Computed values

- HF-adsorbed a-HfO2 (2.5 HF/nm², initially bare surface), 1.20 nm² cell: r2SCAN+rVV10 (remark: a rebuilt layer, which a real surface needn't reach; from a provisional projection; one patch of a glass that a learned potential made) mean ICOHP for H-O pairs where the added H binds to 1 O -9.28 eV, avg. H-O bond order from ICOBI, added H on 1 O 0.80
- hydroxylated anatase TiO2(001) (4.7 nm⁻² terminal OH) with 0.8 nm⁻² adsorbed HF, 1.28 nm² cell: r2SCAN+rVV10 (remark: a rebuilt layer, which a real surface needn't reach; from a provisional projection) mean ICOHP for H-O pairs where the added H binds to 1 O -9.15 eV, avg. H-O bond order from ICOBI, added H on 1 O 0.79